Calculated properties

At the r²SCAN shifted to the HSE06 gap level, LiInSi2O6 in C2/c, #15 shows a refractive index n (λ → ∞) of 1.67, a high-frequency dielectric constant ε_∞ of 2.78, a refractive index n (λ = 589 nm) of 1.68, a zero-frequency electronic birefringence Δn(0) of 0.020, a birefringence (λ = 589 nm) of 0.021 and an Abbe number (ν_d) of 65.
At the r²SCAN level, ordered Pt3In0.5Ga0.5 in P4/mmm, #123 shows a bare Drude plasma energy of 4.41 eV, a lowest bare plasma energy over all polarisations of 4.23 eV, an energy of the lowest-lying plasmon of 21.27 eV, a solar absorptivity of the opaque material of 40 %, a T_lum (film thickness 10 nm) of 10 % and a spectral width of the hyperbolic regime of 0.00 eV.
At the r²SCAN level, YCo3Zn2 in P6/mmm, #191 shows an EFG V_zz (Y) of -0.23 ×10²¹ V/m², an Y-site field-gradient asymmetry parameter of 0.00, an EFG V_zz (Co) of -1.40 ×10²¹ V/m², a Co-site field-gradient asymmetry parameter of 0.92, an abs(C_Q) for Co of 14.2 MHz and a maximum cobalt nuclear quadrupole resonance (NQR) frequency of 2.77 MHz.
At the r²SCAN+U level, Sr2YWO6 in P2_1/c, #14 shows an EFG V_zz (W) of 17.4 ×10²¹ V/m² and a W-site field-gradient asymmetry parameter of 0.63.
At the r²SCAN+rVV10 shifted to the HSE06 gap level, FrDyTe4 in P4/nbm (remark: 4f levels left out) shows a theoretical absorption onset relative to the band gap of 1.25 eV, a direct absorption onset at α = 10 μm⁻¹ of 2.02 eV, an α_direct at λ = 589 nm of 11 per μm and an ideal solar cell efficiency for a 0.5 μm thick absorber with direct absorption only of 5.7 %.
According to r²SCAN, HfMoAl in Amm2 has a CIELAB lightness L* of 81, a CIELAB a* (+ red, − green) of 1, a CIE b* of 2 and a CIELAB chroma C* of 3.
According to r²SCAN, AgCuPO4 in I-4, #82 has a band-gap shift per unit pressure of 15.9 meV/GPa, a theoretical change in band gap per unit volumetric strain of -0.83 eV, a theoretical volume deformation potential of the minimum direct band gap of -1.03 eV, a logarithmic derivative of the magnetic moment with respect to volume of 0.09 and a bulk modulus (K) of 52.3 GPa.
At the r²SCAN level, Nb7Rh in R-3m, #166 shows a ⟨V_Bader⟩(Nb) of 16.9 Å³ and a ⟨V_Bader⟩(Rh) of 20.5 Å³.
According to r²SCAN, Mg2TiRh3 in P4/mmm, #123 has a ⟨V_Bader⟩(Mg) of 5.2 Å³, a ⟨V_Bader⟩(Ti) of 9.1 Å³ and a ⟨V_Bader⟩(Rh) of 22.9 Å³.
According to HSE06, C10H4F2O2S in Pnma has a theoretical bandgap of 4.33 eV.
At the r²SCAN+rVV10 level, Tl5Se2Br in I4/mcm, #140 shows a band center ε_4p − E_VBM of occupied Br states of -3.29 eV.
At the r²SCAN+rVV10 level, BiAl2Te4 in P4/nnc, #126 shows an electron effective mass m* of 1.10 m₀.